Simulation summary

bare Ru(0001), reaction HfCp(NMe2)3 → C11H22HfN3* + H* (by C-H scission; HfCp(NMe2)3 = (cyclopentadienyl)tris(dimethylamido)hafnium) at a full inhibitor layer of N,N-dimethylaniline (bound by PhNMe2 → C8H10N* + ½ H2; 1.9 per nm²), less one molecule per cell,, 1.57 nm² cell, gas at 10 Pa | transition-state theory on rev-vdW-DF2//r2SCAN+rVV10 (remark: not checked against measurements; assumes that the H is carried off; with estimated vibrations) | log10 of the site-normalised net rate (s⁻¹) at 150 °C, parallel reactions not considered 4.1 | log10 of the site-normalised net rate (s⁻¹) at 250 °C, parallel reactions not considered 3.9 | log10 of the site-normalised net rate (s⁻¹) at 350 °C, parallel reactions not considered 2.6
amorphous SiO2 with 4.1 OH per nm², reaction [CHO2]* + MoO2Cl2 → Cl* + [CHO2]MoO2Cl at a full inhibitor layer of HCOOH (bound by HCOOH + OH* → CHO2* + H2O; 4.1 per nm²), 1.45 nm² cell, gas at 10 Pa | transition-state theory on rev-vdW-DF2//r2SCAN+rVV10 (remark: not checked against measurements; an unconfirmed saddle; one patch of a glass that a learned potential made; the slab has a lower form; with estimated vibrations) | log10 of the site-normalised net rate (s⁻¹) at 250 °C, parallel reactions not considered -11.7 | log10 of the site-normalised net rate (s⁻¹) at 400 °C, parallel reactions not considered -9.1 | log10 of the site-normalised net rate (s⁻¹) at 550 °C, parallel reactions not considered -7.5
a-Al2O3 (7.2 OH/nm²), reaction SiMe2(C2H4CF3)(NMe2) → SiMe2(C2H4CF3)* + NMe2* (SiMe2(C2H4CF3)(NMe2) = (dimethylamino)dimethyl(3,3,3-trifluoropropyl)silane), 1.11 nm² cell, gas at 10 Pa | transition-state theory on ωB97M-V//r2SCAN+rVV10 (remark: r2SCAN+rVV10 missed its lab check on sticking probabilities; crowded by its periodic images; one patch of a glass that a learned potential made; other bonds change too; the product can fall back, so it assumes a further step that takes 1 s; the slab has a lower form; with estimated vibrations) | log10 of the site-normalised net rate (s⁻¹) at 150 °C, parallel reactions not considered -19.2 | log10 of the site-normalised net rate (s⁻¹) at 250 °C, parallel reactions not considered -18.6 | log10 of the site-normalised net rate (s⁻¹) at 350 °C, parallel reactions not considered -18.6 | log10 of the site-normalised net rate (s⁻¹) at 450 °C, parallel reactions not considered -18.6
clean (110) facet of W, reaction Ru(acac)2(CO)2 → Ru(acac)(CO)2* + acac* (Ru(acac)2(CO)2 = bis(acetylacetonato)dicarbonylruthenium), 1.48 nm² cell, gas at 10 Pa | transition-state theory on rev-vdW-DF2//r2SCAN+rVV10 (remark: this method missed its lab check on sticking probabilities; crowded by its periodic images; the adsorbed molecule has a nearly broken bond; the product can fall back, so it assumes a further step that takes 1 s; the saddle covers only part of the step) | log10 of the site-normalised net rate (s⁻¹) at 150 °C, parallel reactions not considered 0.7 | log10 of the site-normalised net rate (s⁻¹) at 250 °C, parallel reactions not considered 0.4 | log10 of the site-normalised net rate (s⁻¹) at 350 °C, parallel reactions not considered 0.2 | log10 of the site-normalised net rate (s⁻¹) at 450 °C, parallel reactions not considered 0.0